Crystal	Space group	Functional	Result
La3Zn3SbSi2O14	P321	r2SCAN	avg. Bader vol. (La) 19.3 Å3; avg. Bader vol. (Zn) 9.7 Å3; avg. Bader vol. (Sb) 8.9 Å3; avg. Bader vol. (Si) 2.9 Å3; avg. Bader vol. (O) 14.6 Å3
intermetallic VPd5Cu2	Pbam	r2SCAN	avg. Bader vol. (V) 9.8 Å3; avg. Bader vol. (Pd) 15.8 Å3; avg. Bader vol. (Cu) 11.4 Å3
intermetallic Sc2CoAuGa4	Amm2	r2SCAN	avg. Bader vol. (Sc) 11.5 Å3; avg. Bader vol. (Co) 16.3 Å3; avg. Bader vol. (Au) 23.9 Å3; avg. Bader vol. (Ga) 17.1 Å3
intermetallic Y3Rh7Zn2	R-3m	r2SCAN	avg. Bader vol. (Y) 14.9 Å3; avg. Bader vol. (Rh) 19.0 Å3; avg. Bader vol. (Zn) 13.0 Å3
SrYAuSe2S	Cmcm	r2SCAN	avg. Bader vol. (Sr) 19.2 Å3; avg. Bader vol. (Y) 14.8 Å3; avg. Bader vol. (Au) 23.1 Å3; avg. Bader vol. (Se) 31.9 Å3; avg. Bader vol. (S) 25.4 Å3
Ag3PF8	C222	r2SCAN+rVV10	avg. Bader vol. (Ag) 21.8 Å3; avg. Bader vol. (P) 2.1 Å3; avg. Bader vol. (F) 13.8 Å3
intermetallic Sc2TiNi3	Immm	r2SCAN	avg. Bader vol. (Sc) 11.4 Å3; avg. Bader vol. (Ti) 10.0 Å3; avg. Bader vol. (Ni) 19.5 Å3
Zr6RuSb2 (zirconium ruthenium antimonide)	P-62m	r2SCAN	avg. Bader vol. (Zr) 17.8 Å3; avg. Bader vol. (Ru) 27.2 Å3; avg. Bader vol. (Sb) 30.9 Å3
LiEuGe2 (lithium europium germanide)	Pnma	r2SCAN	avg. Bader vol. (Li) 3.8 Å3; avg. Bader vol. (Eu) 21.2 Å3; avg. Bader vol. (Ge) 30.6 Å3
SrLaPt2Ge4 (strontium lanthanum platinum germanide)	Amm2	r2SCAN	avg. Bader vol. (Sr) 18.5 Å3; avg. Bader vol. (La) 22.5 Å3; avg. Bader vol. (Pt) 24.1 Å3; avg. Bader vol. (Ge) 20.6 Å3
intermetallic Mg2Ag4In	P1	r2SCAN	avg. Bader vol. (Mg) 7.5 Å3; avg. Bader vol. (Ag) 24.1 Å3; avg. Bader vol. (In) 25.5 Å3
Fe5SiC	Cmc2_1	r2SCAN	avg. Bader vol. (Fe) 10.4 Å3; avg. Bader vol. (Si) 12.8 Å3; avg. Bader vol. (C) 8.8 Å3
CaAg4Ga2	P42/mnm	r2SCAN	avg. Bader vol. (Ca) 14.9 Å3; avg. Bader vol. (Ag) 20.7 Å3; avg. Bader vol. (Ga) 18.9 Å3
intermetallic MnPd9Zn2	P4/mmm	r2SCAN	avg. Bader vol. (Mn) 10.7 Å3; avg. Bader vol. (Pd) 15.8 Å3; avg. Bader vol. (Zn) 11.2 Å3
K2LaPuSe4	P2/m	r2SCAN+rVV10	avg. Bader vol. (K) 21.7 Å3; avg. Bader vol. (La) 22.2 Å3; avg. Bader vol. (Pu) 22.1 Å3; avg. Bader vol. (Se) 40.0 Å3
CaIr2GaP (calcium iridium gallium phosphide)	P4/nmm	r2SCAN	avg. Bader vol. (Ca) 12.3 Å3; avg. Bader vol. (Ir) 21.5 Å3; avg. Bader vol. (Ga) 13.7 Å3; avg. Bader vol. (P) 14.6 Å3
intermetallic La2Cu2Ga	Immm	r2SCAN	avg. Bader vol. (La) 24.2 Å3; avg. Bader vol. (Cu) 19.0 Å3; avg. Bader vol. (Ga) 23.4 Å3
Ba2VO(PO4)2	C2/c	r2SCAN+U	avg. Bader vol. (Ba) 24.7 Å3; avg. Bader vol. (V) 7.8 Å3; avg. Bader vol. (P) 2.8 Å3; avg. Bader vol. (O) 16.4 Å3
intermetallic CoIn3	P4_2/mnm	r2SCAN	avg. Bader vol. (Co) 14.5 Å3; avg. Bader vol. (In) 22.5 Å3
Y3CuGa3Ge2 (yttrium copper gallium germanide)	P-62m	r2SCAN	avg. Bader vol. (Y) 15.9 Å3; avg. Bader vol. (Cu) 16.6 Å3; avg. Bader vol. (Ga) 19.8 Å3; avg. Bader vol. (Ge) 26.3 Å3
Mo4La3O16F	P-1	r2SCAN	avg. Bader vol. (La) 17.9 Å3; avg. Bader vol. (Mo) 10.9 Å3; avg. Bader vol. (O) 16.2 Å3; avg. Bader vol. (F) 13.5 Å3
NaCeIn2Br6 (sodium cerium indium bromide)	R3	r2SCAN+U	avg. Bader vol. (Na) 9.9 Å3; avg. Bader vol. (Ce) 21.1 Å3; avg. Bader vol. (In) 35.2 Å3; avg. Bader vol. (Br) 43.0 Å3
HgPuI3 (mercury plutonium iodide)	P-1	r2SCAN+rVV10	avg. Bader vol. (Hg) 42.7 Å3; avg. Bader vol. (Pu) 22.7 Å3; avg. Bader vol. (I) 50.1 Å3
Sc5Si2S2	Cmce	r2SCAN	avg. Bader vol. (Sc) 11.8 Å3; avg. Bader vol. (Si) 26.0 Å3; avg. Bader vol. (S) 26.0 Å3